DFT results

DFT-r2SCAN gives YbTi8O6 in P2/m an atomic volume of 12.8 Å3/atom.
r2SCAN+U predicts that ZnMnMo4O8 in F-43m has an atomic volume of 12.3 Å3/atom.